Computed values

Within HSE06 with spin–orbit coupling, conduction-band electrons in ordered CuGaTe0.5Se1.5 in C2 is found to have a (S²σ/τ)_max at T = 600 K subject to abs(S) ≥ 100 μV/K of 3.6 ×10¹⁰ W/(m K² s) and a (S²σ/τ)_max at T = 900 K subject to abs(S) ≥ 100 μV/K of 7.4 ×10¹⁰ W/(m K² s).

Within r2SCAN+U, NiTa2O6 in P321 is found to have an average frequency weighted by the Ni partial VDOS of 229 cm⁻¹, an average frequency weighted by the Ta partial VDOS of 177 cm⁻¹ and an average frequency weighted by the O partial VDOS of 467 cm⁻¹.

Within HSE, Cr4SiSe8 in F-43m is found to have a clamped-ion dielectric permittivity ε(∞) of 9.32, a real part of the refractive index of 3.05, a refractive index anisotropy (Δn) of 0.000, a below-bandgap Fresnel reflectance of 0.256 and an αe of 49.5 Å³ per formula unit.

Within HSE06 with spin–orbit coupling, holes in Na2MgAlF7 weberite (remark: The holes are so heavy that they may hop rather than move in bands, which the calculation assumes) is found to have a S at carrier concentration 1e+18 cm⁻³ and T = 600 K of 850 uV/K, a S at carrier concentration 1e+19 cm⁻³ and T = 600 K of 652 uV/K, a S at carrier concentration 1e+20 cm⁻³ and T = 600 K of 454 uV/K and a S at carrier concentration 1e+21 cm⁻³ and T = 600 K of 256 uV/K.